1. ZrCl4 adsorbed on bare tetragonal SrTiO3(001), SrO-ended, coverage 0.83 per nm², intact: r²SCAN+rVV10 (remark: the real surface's reconstruction is left out; a bond of the surface opens) length of the shortest adsorbate-to-surface Cl-Sr bond 2.98 Å, length of the shortest adsorbate-to-surface Zr-O bond 1.85 Å, largest Δd(Zr-Cl) on adsorption 0.160 Å
2. gaseous CClBrI, name: bromochloroiodomethyl radical: G0W0@ωB97X-D3(BJ)//ωB97X-D3(BJ) (remark: not checked against measurements) ionization energy of occupied level 1, counted from the highest, degenerate levels grouped 8.3 eV, ionization energy of occupied level 2, counted from the highest, degenerate levels grouped 10.2 eV, ionization energy of occupied level 3, counted from the highest, degenerate levels grouped 10.7 eV, ionization energy of occupied level 4, counted from the highest, degenerate levels grouped 11.4 eV, ionization energy of occupied level 5, counted from the highest, degenerate levels grouped 11.9 eV, ionization energy of occupied level 6, counted from the highest, degenerate levels grouped 12.0 eV